Calculated properties

- Ge5Si2C (Cmm2), at 16 GPa: PET-OMat-S (machine-learned potential) (remark: without LO-TO splitting) highest-frequency Γ mode without LO–TO splitting 694 1/cm
- Cu2TlAlS4 (I-42m): DFT-PBEsol lowest Γ-point phonon frequency excluding acoustic modes (imaginary reported as negative) 59.69 1/cm
- MgSi (Pnma): DFT-PBEsol bulk resistivity at room temperature 40.1 μΩ-cm
- CaPdCuGa (R3m): DFT-PBEsol (remark: without LO-TO splitting) highest-frequency Γ mode without LO–TO splitting 229 1/cm